* HfCoSi in P4/nmm, (100) surface, 11.1 Å film: DFT (r2SCAN) E_surf 2.63 J/m2
* cubic RuCoAl in F-43m, cubic, neutral missing Co atom, pure-element reservoirs, 24-atom supercell: PET-OMat-S (machine-learned potential) formation energy E_f 1.37 eV